First-principles data

SevenNet-l3i5 (machine-learned potential) run on ZnSnO3 [R32] finished: shear modulus (Hill average) = 48.67 GPa, Young's modulus (Hill average) = 131.8 GPa, elastic constant C11 = 242.0 GPa, elastic constant C12 = 136.7 GPa, elastic constant C13 = 95.35 GPa, elastic constant C33 = 227.8 GPa
PET-OMAD-S (machine-learned potential) run on Ga3Al3P4Sb2 [P3m1] finished: shear modulus (Hill average) = 33.06 GPa, Young's modulus (Hill average) = 85.09 GPa, elastic constant C11 = 111.0 GPa, elastic constant C12 = 45.85 GPa, elastic constant C13 = 37.41 GPa, elastic constant C33 = 136.6 GPa